First-principles data

With r2SCAN, we obtain for monoclinic La-Rh-Ir compound La8Rh3Ir2 [C2/m] a bulk modulus of 36 GPa.

With r2SCAN+U, we obtain for CaMn3O(PO4)3 [P21/m] a bulk modulus of 88 GPa.

Calculations on rhombohedral Sr-Ni-Cu-In compound SrNiCuIn [R3m] with r2SCAN yield a bulk modulus of 58 GPa.

With r2SCAN, we obtain for NiRu4Al5 [P4/mmm] a bulk modulus of 210 GPa.

Calculations on tetragonal ruthenium silicide Ru2Si [I4/mmm] with r2SCAN yield a bulk modulus of 288 GPa.

With r2SCAN, we obtain for trigonal Sr-Mg-Ag-In compound SrMg2Ag2In [P-3m1] a bulk modulus of 41 GPa.

With r2SCAN, we obtain for tetragonal lanthanum rhodium indium boride La2Rh5InB2 [P4/mbm] a bulk modulus of 153 GPa.

With r2SCAN, we obtain for MgIn2Ga [P4/mmm] a bulk modulus of 49 GPa.

Calculations on monoclinic gallium vanadium fluoride GaVF4 [C2/c] with r2SCAN+U yield a bulk modulus of 37 GPa.

Calculations on Zr2Ag [I4/mmm] with r2SCAN yield a bulk modulus of 108 GPa.

Calculations on tetragonal manganese niobium molybdenum oxide MnNbMoO6 [P4_2nm] with r2SCAN+U yield a bulk modulus of 177 GPa.

Calculations on orthorhombic La-Ni-Al compound LaNi2Al3 [Cmcm] with r2SCAN yield a bulk modulus of 105 GPa.

Calculations on monoclinic calcium cobalt titanium oxide Ca2CoTiO6 [P2_1/c] with r2SCAN+U yield a bulk modulus of 191 GPa.

With r2SCAN, we obtain for monoclinic Ca-Ni-Ga compound Ca2Ni2Ga [C2/c] a bulk modulus of 66 GPa.

With r2SCAN, we obtain for rhombohedral ordered Y2Mg0.5Zn0.5Al [R-3m] a bulk modulus of 62 GPa.

Calculations on monoclinic zirconium titanium nitride ZrTi4N [C2/c] with r2SCAN yield a bulk modulus of 135 GPa.